Computed values

ωB97M-V//ωB97X-D3(BJ) predicts that the electron-attachment-induced cleavage of vapor-phase TaF3Cl into neutral TaF2Cl and the atomic fluorine anion (remark: not checked against measurements) has a thermodynamic threshold (T = 0 K) of 2.38 eV.